Simulation summary

With optB88-vdW//rev-vdW-DF2, we obtain for the reaction CH3C(CH2)(CH3)N* → CH3C(CH3)N* + CH2* on Mo(111) (remark: not checked against measurements) a reaction energy (each species adsorbed separately) of -0.12 eV.
With RPBE//rev-vdW-DF2, we obtain for the decomposition step of surface-bound cyclic CCH2CH2CHCHCH2CHCH to cyclic CCCH2CH2CHCHCH2CH plus adsorbed H on Rh(211) (remark: not checked against measurements) a reaction energy (each species adsorbed separately) of 0.06 eV.
With RPBE//rev-vdW-DF2, we obtain for the surface reaction CH2NH_ads → CH2_ads + NH_ads on TaSi2(10-12), Si termination (remark: not checked against measurements; the surface itself rearranges) a reaction energy (each species adsorbed separately) of -0.83 eV.
Calculations on the reaction P2* → 2 P* on Ni-terminated δ-Ni2Si(100) (axes b < a < c) with optB88-vdW//rev-vdW-DF2 (remark: not checked against measurements; the surface itself rearranges) yield a reaction energy (each species adsorbed separately) of -0.57 eV.